Calculated properties

PBEsol gives hexagonal InAlO3 in No. 194 ((0001)-plane biaxial strain: -1.5%) a hole eff. mass (directional harmonic avg.) of 1.549 mₑ, an energy difference ΔE with respect to the unstrained lattice of 5.735 meV per atom and a mean in-plane stress (negative in compression) of -5.533 GPa. RPBE gives B1 zinc oxide ((001)-plane biaxial strain: +0.8%) a hole eff. mass (directional harmonic avg.) of 0.795 mₑ. Experiment gives unstrained ZnO (wurtzite, P63mc) a hole mass of 0.59 m_e (single value). PBE predicts that monoclinic TaNbO5 in No. 8 has a hole eff. mass (directional harmonic avg.) of 2.174 mₑ. PBE gives gallium arsenide (strained +3% in shear between [110] and [001]) a hole eff. mass (directional harmonic avg.) of 0.073 mₑ. When unstrained GaAs (F-43m) is measured, the hole mass is 0.5 m_e (298 K). PBEsol gives monoclinic In2Ga3AlP6 in No. 8 a hole eff. mass (directional harmonic avg.) of 0.251 mₑ. PBEsol predicts that tetragonal CsInS2 in No. 140 has a hole eff. mass (directional harmonic avg.) of 0.688 mₑ, a VRH shear modulus G of 12.86 GPa, an aggregate Young's modulus Y (VRH) of 32.71 GPa, an elastic stiffness constant C11 of 41.79 GPa and an elastic stiffness constant C12 of 9.17 GPa. optB88-vdW gives an atomically thin sheet of lead chloride (in the unit cell of PbBr2) a hole eff. mass (directional harmonic avg.) of 1.773 mₑ. LDA gives tetragonal TaSbO5 in No. 107 (remark: doubtful) a hole eff. mass (directional harmonic avg.) of 1.452 mₑ.